Computed values

Calculations on the Cu(i)-Si(Hf) associate in monoclinic HfO2 (charge +2, spin 1/2, about C1 symmetry, nucleus: O with 1 Cu at 1.95 Å and 3 Hf at 2.13 to 2.27 Å, 1.95 Å from the atom with the most spin) with HSE06 yield a p contribution to the site's PAW-sphere spin magnetisation of 0.067 electrons.

With HSE06, we obtain for Co(Hf) in HfZrO4 in No. 7 (polar orthorhombic phase, Hf and Zr in alternate (001) planes, charge -1, spin 2, about C1 symmetry, nucleus: O with 1 Co at 1.86 Å, 1 Hf at 2.19 Å and 1 Zr at 2.23 Å, 1.86 Å from the atom with the most spin) a p contribution to the site's PAW-sphere spin magnetisation of 0.225 electrons.

With HSE06, we obtain for Be on Ga's site next to Li on Ga's site in beta-Ga2O3 in C2/m (charge 0, spin 1/2, on the Ga site with 4 O at a mean 1.84 Å and the Ga site with 4 O at a mean 1.84 Å, about C1 symmetry, nucleus: O with 1 Be at 1.65 Å and 2 Ga at 1.86 to 2.06 Å, 2.32 Å from the atom with the most spin) a p contribution to the site's PAW-sphere spin magnetisation of 0.276 electrons.

With HSE06, we obtain for the V(O)-Ga(Al) associate in θ-Al2O3 (charge -1, spin 1/2, on the Al site with 4 O at a mean 1.77 Å and the O site with 3 Al at a mean 1.79 Å, about C1 symmetry, nucleus: O with 3 Al at 1.75 to 1.86 Å, 3.37 Å from the atom with the most spin) a p contribution to the site's PAW-sphere spin magnetisation of 0.009 electrons.

With HSE06, we obtain for the V(O)-V(Ge) associate in alpha-quartz GeO2 (charge +1, spin 1/2, about C1 symmetry, nucleus: O with 1 Ge at 1.77 Å, with the most spin) a p contribution to the site's PAW-sphere spin magnetisation of 0.749 electrons.

With HSE06, we obtain for Hg on Si's site in alpha-quartz SiO2 in P3221 (charge -1, spin 1/2, about C2 symmetry, nucleus: O with 1 Si at 1.59 Å and 1 Hg at 1.98 Å, 1.98 Å from the atom with the most spin, mean of 2 alike) a p contribution to the site's PAW-sphere spin magnetisation of 0.109 electrons.

With HSE06, we obtain for the La(Zr)-Cl(O) associate in monoclinic ZrO2 (charge +1, spin 1/2, on the O site with 3 Zr at a mean 2.09 Å, about C1 symmetry, nucleus: O with 3 Zr at 2.03 to 2.18 Å, 2.65 Å from the atom with the most spin) (remark: this charge is never the stable one) a p contribution to the site's PAW-sphere spin magnetisation of 0.038 electrons.

With HSE06, we obtain for the V(N)-Mg(Al) associate in AlN (charge +1, spin 1/2, about Cs symmetry, nucleus: N with 4 Al at 1.85 to 1.91 Å, 1.85 Å from the atom with the most spin, mean of 2 alike) a p contribution to the site's PAW-sphere spin magnetisation of 0.021 electrons.

Calculations on N on P's site next to O on P's site in zinc-blende InP in F-43m (charge 0, spin 1/2, about Cs symmetry, nucleus: N with 4 In at 2.23 to 2.25 Å, part of the defect, 2.25 Å from the atom with the most spin) with HSE06 yield a p contribution to the site's PAW-sphere spin magnetisation of 0.052 electrons.

Calculations on the Ti(Mg)-N(O) associate in MgO (charge 0, spin 1/2, about C4v symmetry, nucleus: N with 1 Ti at 1.89 Å and 5 Mg at 2.12 to 2.16 Å, part of the defect, 1.89 Å from the atom with the most spin) with HSE06 yield a p contribution to the site's PAW-sphere spin magnetisation of -0.027 electrons.

Calculations on the V(N)-In(Ga) associate in GaN (charge 0, spin 1/2, about Cs symmetry, nucleus: N with 4 Ga at 1.93 to 1.96 Å, 3.85 Å from the atom with the most spin, mean of 2 alike) with HSE06 yield a p contribution to the site's PAW-sphere spin magnetisation of 0.012 electrons.

Calculations on W(In) in InGaZnO4 in No. 10 (Ga and Zn ordered in rows, charge +1, spin 1, on the In site with 6 O at a mean 2.19 Å, about C2h symmetry, nucleus: O with 1 Ga at 1.95 Å and 3 In at 2.20 to 2.24 Å, 3.99 Å from the atom with the most spin, mean of 2 alike) with HSE06 (remark: sensitive to the k-mesh) yield a p contribution to the site's PAW-sphere spin magnetisation of 0.007 electrons.